Compound	Space group	Case	Functional	Computed electronic band gap [eV]	experimental value
manganese aluminum	P4/mmm, no. 123	-	HISS	0.00	-
Co2NiCu intermetallic	P3m1, no. 156	(11-20) surface, 3.7 Å film	GGA-PBEsol	0.00	-
hcp ruthenium(10-11) surface	P6_3/mmc, no. 194	6.1 Å film	HSEsol	0.00	bulk Ru (hexagonal, P63/mmc): band gap = 0 eV (a metal, no gap)
scandium cobalt silicide (Sc2Co3Si)	P6_3/mmc, no. 194	(10-10) surface, 12.9 Å film	HSE	0.00	-